Task: estimate the r²SCAN result for Ti<sub>3</sub>GeO (space group Pm-3m).
Answer: elastic stiffness c44 59.69 GPa, maximum local spin moment 0.638 μ_B, ν<sub>VRH</sub> 0.297, speed of sound (longitudinal, polycrystalline) 6.708 km/s, S-wave velocity of the polycrystalline material 3.602 km/s and Debye temperature (elastic) 500.2 K

Q: What does r²SCAN give for BaO4PtRb2 (space group I-4m2) (remark: doubtful: a missing or small moment may come from starting with too little spin, or none)?
A: The formation energy is -1.55 eV/atom.

Task: estimate the PET-OMAD-S (machine-learned potential) result for Ti<sub>4</sub>C<sub>3</sub>Bi (space group R-3m).
Answer: formation energy -0.79 eV/atom

Task: estimate the r²SCAN result for TiNiGe (space group P-62m).
Answer: formation energy -0.67 eV/atom

Task: estimate the PBEsol result for Ni<sub>4</sub>AgCu (space group Amm2).
Answer: volume 11.6 Å³/atom

Experiment gives BaO (Fm-3m) at ambient pressure a band gap of 4.2 eV (single crystal).
Q: What does DD-PBE0 give for NiAs-type barium monoxide (under an applied pressure of 12 GPa)?
A: The theoretical band gap E<sub>g</sub> is 4.08 eV.

Q: What does MACE-MPA-0 (machine-learned potential) give for Rh4NiAgZn6 (space group I4/mmm)?
A: The volume is 13.9 Å³/atom.

Task: estimate the PBEsol result for Lu4FeCd3 (space group P4/mmm).
Answer: softest optical mode frequency at q = 0 (negative if unstable) 42.24 cm⁻¹